Relaxed structures from a DFT study of the reaction Ge-Ge + H2 → Ge-H + H-Ge of one molecule with one Ge-Ge bond in amorphous GeSe

They can include metastable forms, forms that only their symmetry keeps from distorting, and reference structures, such as a clean host or a free molecule. Many lattices were held, and may come from another functional. Learned potentials proposed many of the starting structures, and made any amorphous part.

A cell of the film with the gas or its products, at a minimum along the reaction's path (52 Ge, 2 H and 52 Se atoms), relaxed in r2SCAN+rVV10:
106
Lattice="14.0916 0.0484 0.2731 0.0524 14.2498 0.4409 0.2779 0.4466 14.1601" pbc="T T T"
Se 13.617 0.552 0.431
Se 2.915 1.478 0.439
Se 6.088 2.141 0.39
Se 10.63 6.388 0.477
Ge 3.373 6.774 0.676
Ge 0.749 2.448 0.848
Ge 0.834 6.391 0.753
Se 8.638 13.566 1.043
Ge 8.103 3.35 1.218
Se 2.111 10.774 1.398
Se 11.435 3.352 1.73
Ge 8.822 1.103 2.087
Ge 3.397 8.878 2.167
Ge 4.542 1.556 2.471
Se 5.626 9.712 2.633
Ge 8.572 11.672 2.611
Se 3.709 5.207 2.655
Ge 6.082 6.363 2.683
Se 4.558 13.315 2.829
Ge 13.235 6.528 2.911
Se 12.717 8.851 2.971
Ge 11.018 1.45 3.147
Se 0.582 2.661 3.213
Se 0.8 13.147 3.204
Se 8.971 7.962 3.407
Se 7.447 4.277 3.45
Ge 11.564 4.829 3.57
Ge 13.335 0.663 3.741
Ge 6.631 12.845 3.872
Se 7.407 0.806 4.079
Se 10.408 12.545 4.136
Ge 9.327 5.732 4.162
Se 2.392 8.416 4.397
Se 0.289 5.901 4.737
Ge 5.836 9.269 4.979
Ge 3.306 6.084 5.056
Se 5.826 6.768 5.152
Se 3.22 0.747 5.301
Ge 12.131 8.857 5.298
Se 10.416 2.062 5.373
Ge 8.333 9.233 5.381
Ge 12.849 3.884 5.524
Ge 1.425 13.306 5.5
Ge 10.387 10.645 5.623
Se 13.474 0.246 6.078
Se 13.919 10.303 6.061
Ge 3.668 9.612 6.161
Se 6.306 12.156 6.178
Ge 9.202 14.104 6.205
Ge 9.092 5.768 6.608
Ge 1.776 2.259 6.871
Ge 13.12 7.13 6.946
Ge 2.613 11.738 7.043
Se 11.418 5.243 7.244
Ge 4.453 13.414 7.224
Se 8.837 8.008 7.366
Se 3.781 3.584 7.81
Se 10.706 11.567 7.825
Se 7.265 0.743 7.909
Ge 7.61 4.127 7.891
Se 4.105 8.24 8.027
Ge 12.959 10.739 8.184
Ge 2.067 6.78 8.346
Se 1.749 0.533 8.702
Se 10.845 0.618 8.812
Ge 1.083 11.159 8.938
H 13.608 13.634 9.109
Se 13.575 3.613 9.217
H 12.94 13.323 9.233
Ge 9.539 3.975 9.531
Ge 0.937 8.726 9.537
Se 12.593 8.75 9.482
Ge 5.038 14.431 9.457
Se 6.579 5.754 9.551
Ge 8.657 0.625 9.752
Ge 11.525 2.634 9.889
Se 5.351 11.966 9.871
Ge 3.009 3.765 10.02
Ge 1.032 2.215 10.201
Ge 8.778 9.688 10.49
Se 2.763 6.012 10.633
Se 10.322 5.988 10.561
Ge 8.252 7.177 10.77
Se 8.399 2.589 11.3
Ge 0.87 11.958 11.329
Se 4.608 2.627 11.414
Ge 6.521 4.263 11.613
Se 8.801 12.984 11.61
Ge 6.602 12.076 11.834
Ge 1.223 9.53 11.889
Ge 13.659 1.112 12.218
Se 11.655 2.339 12.239
Se 12.945 13.136 12.188
Se 10.588 9.508 12.311
Se 7.037 9.801 12.274
Se 2.563 13.311 12.273
Se 3.575 9.53 12.364
Ge 12.128 7.46 12.52
Se 7.648 6.71 13.157
Ge 9.599 5.053 13.421
Se 0.781 4.774 13.576
Ge 3.602 11.63 13.564
Ge 4.387 3.95 13.688
Se 5.676 12.772 13.915
Se 13.976 8.699 14.004
Ge 9.023 8.725 14.168

A cell of the film with the gas or its products, at a minimum along the reaction's path (52 Ge, 2 H and 52 Se atoms), relaxed in r2SCAN+rVV10:
106
Lattice="14.0916 0.0484 0.2731 0.0524 14.2498 0.4409 0.2779 0.4466 14.1601" pbc="T T T"
Se 13.68 0.644 0.445
Se 6.128 2.204 0.361
Se 2.96 1.568 0.452
Se 10.62 6.379 0.453
Ge 0.863 6.473 0.734
Ge 3.402 6.855 0.669
Ge 0.798 2.527 0.899
Se 8.666 13.642 0.992
Ge 8.128 3.396 1.216
Se 2.135 10.835 1.37
Se 11.497 3.384 1.721
Ge 8.866 1.153 2.066
Ge 3.413 8.945 2.169
Ge 4.611 1.607 2.457
Ge 8.602 11.717 2.523
Se 3.723 5.274 2.642
Se 5.642 9.774 2.627
Ge 6.106 6.418 2.671
Se 4.599 13.371 2.782
Ge 13.266 6.586 2.887
Se 12.747 8.907 2.943
Ge 11.056 1.496 3.145
Se 0.832 13.197 3.204
Se 0.621 2.694 3.267
Se 7.458 4.323 3.441
Se 8.981 7.993 3.361
Ge 11.596 4.882 3.545
Ge 13.36 0.692 3.778
Ge 6.671 12.883 3.82
Se 7.443 0.841 4.046
Se 10.458 12.561 4.032
Ge 9.352 5.771 4.134
Se 2.409 8.485 4.399
Se 0.319 5.956 4.706
Ge 3.333 6.146 5.05
Ge 5.856 9.333 4.97
Se 5.846 6.824 5.137
Se 3.263 0.79 5.282
Ge 12.162 8.915 5.266
Ge 8.353 9.267 5.333
Se 10.441 2.105 5.369
Ge 12.879 3.949 5.508
Ge 10.4 10.679 5.525
Ge 1.478 13.346 5.493
Se 13.926 10.393 6.032
Se 13.529 0.259 6.124
Se 6.335 12.192 6.129
Ge 3.691 9.669 6.165
Ge 9.251 14.118 6.152
Ge 9.131 5.808 6.579
Ge 1.805 2.292 6.853
Ge 13.159 7.2 6.914
Ge 2.646 11.796 7.053
Se 11.455 5.319 7.224
Ge 4.501 13.466 7.204
Se 8.855 8.051 7.324
Se 10.655 11.601 7.721
Se 3.841 3.593 7.775
Ge 7.67 4.107 7.809
Se 7.421 0.683 7.888
Se 4.119 8.286 8.021
Ge 12.93 10.852 8.129
Ge 2.055 6.871 8.334
Se 1.699 0.549 8.678
Se 11.08 0.518 8.817
Ge 1.054 11.281 8.925
Se 13.632 3.689 9.184
Se 12.58 8.837 9.415
Ge 5.151 14.474 9.426
Ge 9.595 3.914 9.453
Se 6.617 5.689 9.497
Ge 0.913 8.832 9.504
Ge 8.843 0.508 9.707
Ge 11.616 2.62 9.829
Se 5.396 12.006 9.831
Ge 3.063 3.834 9.971
Ge 1.097 2.294 10.158
Ge 8.783 9.633 10.446
H 11.514 12.036 10.439
Se 10.346 5.922 10.529
Se 2.793 6.073 10.6
H 11.503 11.297 10.554
Ge 8.28 7.116 10.712
Se 8.493 2.483 11.207
Ge 0.902 12.066 11.325
Se 4.61 2.692 11.428
Ge 6.635 4.175 11.555
Se 8.871 12.897 11.613
Ge 6.646 12.041 11.797
Ge 1.204 9.619 11.862
Ge 13.764 1.272 12.238
Se 11.729 2.449 12.2
Se 7.008 9.744 12.192
Se 13.038 13.326 12.195
Se 2.645 13.37 12.248
Se 10.536 9.45 12.317
Se 3.558 9.566 12.326
Ge 12.128 7.451 12.499
Se 7.631 6.647 13.089
Ge 9.612 5.029 13.4
Ge 3.636 11.661 13.535
Se 0.84 4.833 13.596
Ge 4.415 4.037 13.698
Se 5.742 12.751 13.883
Se 13.964 8.741 13.964
Ge 8.955 8.658 14.14

A cell of the film with the gas or its products, at a minimum along the reaction's path (52 Ge, 2 H and 52 Se atoms), relaxed in r2SCAN+rVV10:
106
Lattice="14.0916 0.0484 0.2731 0.0524 14.2498 0.4409 0.2779 0.4466 14.1601" pbc="T T T"
Se 6.08 2.116 0.323
Se 13.527 0.745 0.403
Se 2.877 1.604 0.446
Se 10.525 6.434 0.474
Ge 3.267 6.797 0.733
Ge 0.724 6.56 0.769
Ge 0.714 2.588 0.868
Se 8.714 13.549 0.987
Ge 8.078 3.313 1.188
Se 2.123 10.726 1.549
Se 11.455 3.401 1.744
Ge 8.869 1.086 2.04
Ge 3.32 8.805 2.291
Ge 4.581 1.551 2.444
Ge 8.575 11.627 2.522
Se 5.588 9.598 2.581
Se 3.544 5.165 2.666
Ge 5.956 6.237 2.675
Se 4.523 13.303 2.8
Ge 13.178 6.704 3.008
Se 0.786 13.261 3.096
Ge 11.014 1.512 3.187
Se 0.577 2.75 3.238
Se 8.975 7.81 3.274
Se 12.792 9.057 3.299
Se 7.373 4.177 3.426
Ge 11.549 4.889 3.575
Ge 13.348 0.746 3.772
Ge 6.63 12.821 3.788
Se 7.38 0.797 3.961
Ge 9.26 5.619 4.13
Se 10.383 12.459 4.084
Se 2.349 8.426 4.565
Se 0.256 5.958 4.766
Ge 5.896 9.088 4.875
Ge 3.115 6.002 5.092
Se 5.739 6.649 5.148
Ge 8.332 9.091 5.198
Se 3.348 0.852 5.255
Ge 1.599 13.407 5.322
Se 10.375 2.109 5.396
Ge 12.84 3.954 5.522
Ge 12.184 9.036 5.638
Ge 10.208 10.611 5.603
Se 13.683 0.314 6.101
Ge 3.857 9.631 6.089
Se 6.399 12.201 6.134
Ge 9.092 14.097 6.207
Ge 9.036 5.72 6.566
Se 13.341 11.018 6.623
Ge 2.822 11.76 6.726
Ge 1.832 2.295 6.851
Se 11.402 5.363 7.221
Ge 13.132 7.206 7.19
Ge 4.56 13.479 7.173
Se 8.713 7.952 7.261
Se 7.377 0.72 7.844
Se 3.814 3.705 7.785
Ge 7.561 4.047 7.806
Se 9.744 11.387 7.786
Ge 1.011 10.942 8.1
Se 4.094 8.554 8.175
Ge 2.123 6.981 8.322
Se 1.836 0.58 8.722
H 0.386 12.242 8.653
Se 11.04 0.42 8.763
Ge 11.986 11.231 8.828
Ge 4.943 0.368 8.961
Se 13.596 3.597 9.067
Ge 9.51 3.838 9.411
Se 6.542 5.649 9.515
Se 12.404 8.733 9.452
Ge 0.741 8.87 9.463
Ge 8.804 0.435 9.644
Ge 11.56 2.558 9.718
Ge 3.008 3.918 9.976
Se 5.095 12.178 9.982
Ge 1.082 2.325 10.146
H 1.681 12.269 10.23
Ge 8.715 9.518 10.385
Se 10.276 5.815 10.528
Se 2.714 6.157 10.614
Ge 8.223 7.031 10.72
Se 8.45 2.382 11.166
Se 4.538 2.73 11.428
Se 8.825 12.773 11.488
Ge 6.623 4.116 11.553
Ge 1.052 12.195 11.644
Ge 1.159 9.741 11.835
Ge 6.569 11.994 11.788
Se 6.862 9.664 12.028
Se 13.059 13.336 12.009
Se 11.662 2.448 12.092
Ge 13.69 1.292 12.181
Se 10.459 9.481 12.279
Se 3.487 9.596 12.385
Ge 12.023 7.48 12.458
Se 2.542 13.476 12.917
Se 7.572 6.595 13.104
Ge 9.584 5.022 13.43
Se 0.726 4.92 13.612
Ge 4.402 4.034 13.729
Ge 3.678 11.603 13.754
Se 13.879 8.801 13.889
Se 5.854 12.598 13.991
Ge 8.875 8.656 14.109

A cell of the film with the gas or its products, at a minimum along the reaction's path (52 Ge, 2 H and 52 Se atoms), relaxed in r2SCAN+rVV10:
106
Lattice="14.0916 0.0484 0.2731 0.0524 14.2498 0.4409 0.2779 0.4466 14.1601" pbc="T T T"
Se 13.663 0.659 0.337
Se 6.105 2.189 0.334
Se 2.935 1.63 0.487
Se 10.559 6.442 0.488
Ge 3.352 6.838 0.667
Ge 0.807 6.547 0.82
Ge 0.73 2.568 0.862
Se 8.669 13.61 0.982
Ge 8.119 3.391 1.188
Se 2.124 10.822 1.366
Se 11.414 3.403 1.717
Ge 8.822 1.138 2.043
Ge 3.406 8.933 2.162
Ge 4.612 1.635 2.455
Ge 8.592 11.699 2.532
Se 3.691 5.243 2.625
Ge 6.066 6.396 2.655
Se 5.615 9.785 2.651
Se 4.588 13.394 2.708
Ge 13.217 6.64 2.954
Se 12.668 8.947 3.014
Ge 10.995 1.502 3.125
Se 0.722 13.141 3.139
Se 0.543 2.659 3.23
Se 7.442 4.318 3.413
Se 8.939 8.019 3.379
Ge 11.562 4.895 3.545
Ge 13.281 0.656 3.718
Ge 6.636 12.871 3.775
Se 7.408 0.822 4.027
Ge 9.316 5.788 4.121
Se 10.41 12.559 4.09
Se 2.367 8.45 4.368
Se 0.251 5.958 4.768
Ge 3.307 6.114 5.036
Ge 5.809 9.324 4.993
Se 3.191 0.696 5.148
Se 5.809 6.798 5.121
Ge 12.08 8.912 5.335
Se 10.398 2.094 5.353
Ge 8.302 9.267 5.366
Ge 1.378 13.257 5.431
Ge 12.824 3.915 5.498
Ge 10.342 10.691 5.614
Se 13.879 10.342 6.102
Se 6.284 12.162 6.077
Ge 3.623 9.604 6.162
Ge 9.204 14.119 6.154
Se 13.509 14.469 6.502
Ge 9.062 5.8 6.561
Ge 1.777 2.209 6.7
Ge 13.068 7.174 6.963
Ge 2.597 11.746 7.014
Ge 4.44 13.431 7.123
Se 11.377 5.276 7.207
Se 8.808 8.033 7.342
Se 3.848 3.448 7.629
Ge 7.615 4.107 7.805
Se 10.637 11.634 7.809
Se 7.32 0.71 7.876
Se 4.023 8.182 7.995
Ge 12.903 10.854 8.205
Ge 1.939 6.79 8.321
Se 1.623 0.395 8.47
Se 10.988 0.514 8.771
Ge 1.068 11.218 8.931
Se 13.589 3.608 9.066
Ge 9.558 3.936 9.432
Ge 5.036 14.465 9.352
Se 6.595 5.714 9.483
Ge 0.865 8.77 9.538
Se 12.525 8.869 9.507
Ge 8.762 0.531 9.679
Ge 11.559 2.608 9.763
Ge 3.036 3.647 9.815
Se 5.318 12.001 9.788
Ge 1.027 2.117 9.962
Ge 8.795 9.64 10.421
Se 2.716 5.866 10.522
Se 10.35 5.923 10.517
Ge 8.285 7.123 10.7
Se 8.46 2.51 11.2
Se 4.623 2.593 11.322
Ge 0.885 12.005 11.312
Ge 6.569 4.176 11.507
Se 8.832 12.891 11.543
Ge 6.6 12.035 11.738
Ge 1.186 9.581 11.887
Ge 13.687 1.143 12.098
Se 11.717 2.414 12.126
Se 6.967 9.737 12.118
Se 12.946 13.176 12.097
H 1.742 3.283 12.337
Se 10.51 9.533 12.333
Se 3.541 9.555 12.332
Se 2.576 13.361 12.255
H 2.05 2.599 12.377
Ge 12.083 7.526 12.55
Se 7.625 6.65 13.068
Ge 9.62 5.059 13.402
Ge 3.612 11.658 13.525
Ge 4.455 4.004 13.597
Se 0.581 4.968 13.713
Se 5.72 12.75 13.837
Se 13.921 8.805 14.019
Ge 8.895 8.703 14.122

A cell of the film after the reaction (52 Ge, 2 H and 52 Se atoms), relaxed in r2SCAN+rVV10:
106
Lattice="14.0916 0.0484 0.2731 0.0524 14.2498 0.4409 0.2779 0.4466 14.1601" pbc="T T T"
Se 2.797 1.481 0.24
Se 5.994 2.234 0.301
Se 10.56 6.422 0.489
Se 13.372 0.478 0.631
Ge 0.626 2.401 0.78
Ge 0.774 6.36 0.759
Ge 3.313 6.748 0.752
Se 8.592 13.66 1
Ge 8.014 3.396 1.227
Se 2.078 10.794 1.351
Se 11.372 3.381 1.766
Ge 8.78 1.163 2.089
Ge 3.308 8.896 2.189
Ge 4.412 1.549 2.318
Ge 8.526 11.713 2.509
Se 5.565 9.713 2.554
Ge 5.983 6.38 2.708
Se 4.504 13.309 2.748
Se 3.629 5.226 2.753
Ge 13.188 6.58 2.912
Se 12.723 8.914 2.973
Se 0.563 2.699 3.145
Ge 10.959 1.495 3.219
Se 0.774 13.201 3.303
Se 8.931 8.011 3.35
Se 7.384 4.316 3.47
Ge 11.505 4.894 3.57
Ge 13.306 0.73 3.836
Ge 6.588 12.888 3.812
Se 7.32 0.855 4.039
Se 10.426 12.517 3.968
Ge 9.267 5.792 4.133
Se 2.339 8.54 4.459
Se 0.266 5.945 4.723
Ge 5.799 9.326 4.901
Ge 3.237 6.188 5.149
Se 3.321 0.822 5.241
Se 5.771 6.848 5.175
Ge 12.147 8.958 5.301
Ge 8.293 9.295 5.312
Se 10.315 2.128 5.429
Ge 12.793 3.95 5.519
Ge 10.35 10.702 5.532
Ge 1.465 13.436 5.562
Ge 3.683 9.823 6.115
Se 13.877 10.472 6.079
Se 6.301 12.225 6.148
Se 13.582 0.428 6.2
Ge 9.127 14.119 6.172
Ge 9.059 5.839 6.571
Ge 2.019 2.432 6.765
Ge 13.129 7.215 6.916
Ge 2.619 11.902 7.128
Se 11.389 5.367 7.189
Ge 4.522 13.537 7.235
Se 8.764 8.079 7.312
Se 4.173 3.695 7.502
Se 10.598 11.671 7.736
Ge 7.74 4.069 7.836
Se 7.554 0.687 7.901
Se 4.147 8.547 8.041
Ge 2.171 7.042 8.239
Ge 12.86 10.916 8.168
Se 1.854 0.821 8.751
Se 11.267 0.451 8.895
Ge 5.172 0.327 8.987
Se 13.631 3.88 9.01
Ge 0.968 11.356 8.977
Ge 0.88 8.876 9.445
Se 12.535 8.892 9.438
Ge 9.696 3.872 9.459
Se 6.734 5.677 9.511
Ge 8.992 0.464 9.723
Ge 3.341 4.121 9.655
Ge 11.762 2.612 9.803
Se 5.329 12.103 9.844
Ge 1.332 2.816 9.902
Ge 8.878 9.626 10.412
Se 3.08 6.298 10.45
Se 10.447 5.858 10.592
Ge 8.396 7.1 10.712
Se 8.591 2.423 11.201
Se 4.621 2.839 11.296
H 0.563 0.7 11.402
H 1.009 2.666 11.396
Ge 0.766 11.888 11.445
Ge 6.747 4.138 11.56
Se 8.92 12.815 11.585
Ge 6.652 12.03 11.764
Ge 1.241 9.478 11.852
Se 7.003 9.716 12.066
Se 11.932 2.448 12.173
Se 3.584 9.476 12.334
Se 10.563 9.512 12.339
Se 2.474 13.27 12.329
Ge 13.353 0.616 12.454
Ge 12.092 7.476 12.542
Se 12.701 12.642 12.52
Se 7.637 6.652 13.059
Ge 9.589 5.025 13.454
Ge 3.603 11.58 13.525
Ge 4.242 4.034 13.624
Se 0.649 4.782 13.556
Se 5.705 12.708 13.849
Se 13.983 8.693 13.982
Ge 8.918 8.705 14.112

A cell of the film after the gas was taken out (52 Ge and 52 Se atoms), relaxed in r2SCAN+rVV10:
104
Lattice="14.0916 0.0484 0.2731 0.0524 14.2498 0.4409 0.2779 0.4466 14.1601" pbc="T T T"
Se 2.676 1.426 0.317
Se 5.934 2.152 0.338
Se 10.573 6.409 0.495
Se 13.105 0.747 0.587
Ge 3.285 6.746 0.74
Ge 0.753 6.414 0.782
Ge 0.537 2.44 0.884
Se 8.574 13.645 0.981
Ge 7.95 3.356 1.196
Se 2.105 10.782 1.246
Se 11.324 3.39 1.747
Ge 8.74 1.144 2.079
Ge 3.301 8.892 2.168
Ge 4.337 1.485 2.373
Ge 8.486 11.695 2.481
Se 5.531 9.731 2.59
Se 3.539 5.193 2.738
Ge 5.885 6.346 2.672
Se 4.46 13.26 2.72
Ge 13.117 6.602 2.896
Se 12.647 8.935 2.943
Ge 10.921 1.488 3.195
Se 0.754 13.214 3.183
Se 0.492 2.706 3.255
Se 8.87 8.013 3.347
Se 7.296 4.294 3.415
Ge 11.408 4.926 3.531
Ge 13.261 0.685 3.766
Ge 6.545 12.853 3.787
Se 7.277 0.819 4.024
Se 10.344 12.521 3.993
Ge 9.157 5.784 4.112
Se 2.281 8.507 4.411
Se 0.157 5.96 4.731
Ge 5.743 9.312 4.928
Ge 3.164 6.166 5.115
Se 5.696 6.811 5.137
Se 3.263 0.744 5.303
Ge 12.055 8.945 5.265
Ge 8.223 9.28 5.317
Se 10.272 2.09 5.409
Ge 12.698 3.946 5.438
Ge 10.278 10.687 5.539
Ge 1.445 13.349 5.465
Se 13.497 0.238 6.119
Ge 3.609 9.706 6.138
Se 13.813 10.411 6.058
Se 6.28 12.174 6.117
Ge 9.086 14.078 6.147
Ge 8.88 5.825 6.543
Ge 1.665 2.288 6.774
Ge 12.965 7.201 6.907
Se 11.215 5.365 7.109
Ge 2.574 11.809 7.059
Ge 4.464 13.435 7.231
Se 8.642 8.06 7.319
Se 3.683 3.689 7.711
Se 10.543 11.633 7.742
Ge 7.629 4.041 7.874
Se 7.51 0.677 7.953
Se 4.053 8.386 8.039
Ge 12.82 10.885 8.157
Ge 2.039 6.903 8.265
Se 13.694 3.939 8.449
Se 11.283 0.434 8.816
Se 1.461 0.74 8.781
Ge 0.963 11.28 8.917
Ge 11.855 2.685 9.422
Ge 9.695 3.865 9.398
Ge 0.822 8.813 9.426
Se 12.473 8.886 9.455
Ge 5.231 14.399 9.451
Se 6.697 5.623 9.605
Ge 9.036 0.439 9.711
Se 5.547 11.948 9.784
Ge 0.893 2.764 9.891
Ge 3.06 4.004 9.939
Ge 8.956 9.554 10.417
Se 10.484 5.795 10.58
Se 2.818 6.229 10.566
Ge 8.435 7.033 10.723
Se 8.786 2.375 11.213
Se 4.562 2.764 11.376
Ge 0.892 11.87 11.357
Se 13.014 2.672 11.577
Ge 6.769 4.063 11.644
Se 9.043 12.779 11.574
Ge 1.273 9.45 11.819
Ge 6.786 11.956 11.758
Se 7.063 9.635 12.058
Se 2.747 13.164 12.136
Ge 0.343 0.58 12.307
Se 3.619 9.34 12.31
Se 10.589 9.507 12.385
Se 13.064 12.948 12.515
Ge 12.117 7.477 12.563
Se 7.67 6.564 13.058
Ge 9.653 4.964 13.481
Ge 3.717 11.468 13.46
Se 0.688 4.819 13.624
Ge 4.171 3.945 13.691
Se 5.812 12.615 13.836
Se 13.978 8.73 13.963
Ge 8.896 8.677 14.103

A cell of the film with the gas or its products, at a minimum along the reaction's path (52 Ge, 2 H and 52 Se atoms), relaxed in r2SCAN+rVV10:
106
Lattice="14.0335 0.3894 -0.0384 0.3853 14.0946 -0.0545 -0.0326 -0.0548 14.224" pbc="T T T"
Ge 6.003 0.786 0.032
Ge 8.557 1.112 0.144
Ge 6.906 4.592 0.051
Se 0.342 7.661 0.152
Se 12.077 5.197 0.253
Ge 0.333 5.339 0.454
Ge 4.113 8.027 1.032
Se 8.764 5.891 1.212
Ge 4.259 11.929 1.245
Se 8.315 11.929 1.165
Ge 2.918 2.246 1.3
Se 6.532 8.327 1.489
Ge 10.434 11.075 1.915
Ge 6.397 10.708 2.084
Se 4.818 0.844 2.229
Se 12.924 1.8 2.263
Se 14.286 10.833 2.317
Se 8.146 2.042 2.504
Se 4.885 4.678 2.504
Ge 0.529 8.122 2.534
Ge 9.324 4.12 2.637
Se 1.193 4.688 2.567
Se 10.419 8.948 3.003
Ge 2.893 7.802 3.114
Ge 1.246 1.381 3.155
Ge 11.674 3.542 3.31
Se 11.298 12.795 3.28
Se 1.896 13.139 3.381
Ge 5.864 2.709 3.711
Ge 7.694 7.919 3.796
Se 3.527 9.981 3.809
Ge 13.282 5.328 3.961
Ge 3.83 5.888 4.348
Ge 12.944 11.314 4.275
H 5.156 12.596 4.332
Se 7.2 10.443 4.411
H 4.436 12.804 4.392
Ge 13.305 7.75 4.519
Se 8.379 4.891 4.705
Se 11.217 2.222 5.221
Ge 11.5 9.403 5.226
Se 5.653 7.144 5.435
Ge 0.685 12.447 5.35
Ge 1.163 1.783 5.584
Ge 5.103 9.563 5.568
Se 6.666 0.168 5.677
Se 0.188 4.033 6.045
Se 1.087 7.543 6.137
Ge 9.351 3.297 6.171
Se 3.334 1.716 6.476
Ge 2.305 5.437 6.462
Se 2.257 11.186 6.615
Ge 9.611 11.465 6.638
Se 13.824 0.62 6.785
Ge 8.047 1.376 7.103
Se 8.757 8.045 7.146
Se 10.39 13.981 7.1
Ge 5.779 12.734 7.161
Se 10.34 4.56 7.949
Se 6.442 4.889 7.909
Ge 4.441 9.077 8.077
Ge 8.495 5.979 8.313
Se 13.268 10.857 8.261
Ge 7.022 9.249 8.447
Se 7.743 11.595 8.373
Ge 2.517 12.459 8.642
Ge 2.804 0.985 8.842
Ge 10.988 11.172 8.773
Ge 3.574 6.022 8.91
Se 5.573 14.165 9.261
Ge 7.082 1.584 9.406
Se 0.398 3.474 9.355
Ge 10.714 13.548 9.458
Se 4.15 10.904 9.658
Se 3.789 3.744 9.929
Ge 0.413 11.868 9.913
Ge 6.159 3.834 10.111
Se 1.494 6.885 10.242
Ge 12.931 14.144 10.28
Se 5.328 7.313 10.625
Ge 8.272 8.875 10.591
Se 10.571 9.693 10.641
Ge 13.474 2.262 10.738
Se 8.783 6.419 10.695
Se 8.618 0.471 10.856
Ge 0.223 5.082 11.133
Se 11.376 3.346 11.393
Ge 6.638 5.644 11.848
Ge 3.268 8.05 11.949
Ge 11.821 5.764 11.985
Se 0.659 10.788 12.013
Ge 3.374 0.16 12.149
Se 12.092 13.996 12.535
Ge 9.486 11.325 12.577
Se 4.727 2.186 12.814
Se 7.75 9.506 12.755
Se 1.582 4.01 13.02
Se 8.446 3.1 13.055
Ge 0.158 1.952 13.15
Se 5.466 12.738 13.294
Se 3.882 6.278 13.639
Ge 13.457 12.312 13.806
Ge 11.77 2.521 13.913
Se 11.45 10.487 14.046
Se 1.657 0.288 14.098
Se 3.493 9.951 14.11

A cell of the film after the reaction (52 Ge, 2 H and 52 Se atoms), relaxed in r2SCAN+rVV10:
106
Lattice="14.0335 0.3894 -0.0384 0.3853 14.0946 -0.0545 -0.0326 -0.0548 14.224" pbc="T T T"
Ge 6.056 0.78 0.021
Ge 6.956 4.528 -0.011
Ge 8.615 1.075 0.114
Se 12.102 5.167 0.098
Se 0.344 7.673 0.079
Ge 0.349 5.342 0.359
Ge 4.121 8.048 1.014
Se 8.781 5.88 1.148
Se 8.278 11.949 1.14
Ge 2.995 2.249 1.2
Ge 4.255 11.937 1.166
Se 6.539 8.348 1.482
Ge 10.395 11.123 1.904
Se 12.944 1.754 2.142
Ge 6.364 10.726 2.08
Se 4.833 0.821 2.212
Se 0.322 10.533 2.316
Se 8.177 2.028 2.448
Ge 9.357 4.089 2.547
Se 1.191 4.711 2.485
Se 4.841 4.672 2.534
Ge 0.538 8.187 2.457
Ge 1.267 1.384 2.973
Se 10.38 9.007 2.998
Ge 2.885 7.86 3.093
Ge 11.713 3.516 3.209
Se 11.3 12.861 3.212
Se 2.149 13.212 3.482
Ge 5.815 2.691 3.744
Ge 13.25 5.386 3.829
Ge 7.683 7.955 3.789
Se 3.549 10.034 3.809
Ge 12.983 11.416 4.22
Ge 3.781 5.925 4.323
Ge 13.284 7.813 4.409
Se 7.163 10.478 4.42
Se 8.504 4.898 4.636
Se 11.321 2.199 5.144
Ge 11.532 9.474 5.176
Ge 1.281 2.066 5.321
Ge 0.769 12.578 5.342
Se 5.65 7.135 5.392
Se 6.996 14.234 5.518
Ge 5.102 9.556 5.573
Se 3.526 2.567 5.908
Se 0.12 4.14 5.948
Se 1.03 7.62 6.032
Ge 9.418 3.24 6.069
Ge 2.264 5.498 6.41
Se 2.254 11.135 6.6
Ge 9.58 11.382 6.587
Se 0.217 0.443 6.815
H 3.906 13.849 6.878
Ge 8.085 1.306 6.956
Se 10.425 13.891 6.971
Se 8.819 7.997 7.096
Ge 5.63 12.794 7.069
Se 6.482 4.867 7.827
Ge 3.081 1.017 7.936
Se 10.358 4.46 7.912
Ge 4.551 8.935 8.075
Se 13.223 10.677 8.231
Ge 8.544 5.922 8.254
Se 7.748 11.537 8.327
Ge 7.104 9.216 8.392
Ge 10.941 11.075 8.715
Ge 3.645 5.927 8.846
Ge 2.354 11.912 8.829
H 2.717 13.44 8.908
Se 5.241 0.124 9.199
Ge 7.186 1.525 9.278
Se 0.56 3.322 9.27
Ge 10.75 13.472 9.339
Se 4.228 10.768 9.724
Se 3.865 3.639 9.836
Ge 6.231 3.759 10
Ge 14.265 11.979 9.959
Se 1.56 6.799 10.165
Ge 12.966 14.048 10.204
Se 8.818 6.358 10.645
Se 5.342 7.216 10.608
Ge 8.279 8.812 10.558
Se 10.555 9.665 10.636
Ge 13.612 2.136 10.671
Se 8.722 0.459 10.754
Ge 0.294 4.97 11.007
Se 11.482 3.234 11.244
Ge 6.698 5.529 11.765
Ge 11.888 5.664 11.808
Ge 3.297 7.947 11.934
Ge 3.457 0.18 12.074
Se 0.444 10.493 12.057
Se 12.081 13.936 12.437
Ge 9.415 11.299 12.558
Se 7.717 9.443 12.714
Se 4.792 2.191 12.796
Se 1.625 3.987 12.946
Se 8.542 3.062 13.007
Ge 0.221 1.902 13.103
Se 5.514 12.741 13.251
Se 3.912 6.241 13.683
Ge 11.795 2.477 13.775
Ge 13.378 12.25 13.805
Se 1.737 0.255 14.04
Se 3.53 9.943 14.03
Se 11.402 10.484 14.046
